We ran r²SCAN on Ga8Al4As2BiSb9 in Cm (far pair) and found that its closest separation of the Bi atom pair is 7.559 Å.
We ran r²SCAN on Cs3Y3Zn3BiSe8 in Cm (middle pair) and found that its closest separation of the Bi atom pair is 4.974 Å.
We ran r2SCAN+D3(BJ) on Ta$_4$BiS$_7$ (tantalum bismuth sulfide) in #166 (far configuration) and found that its closest separation of the Bi atom pair is 4.550 Å.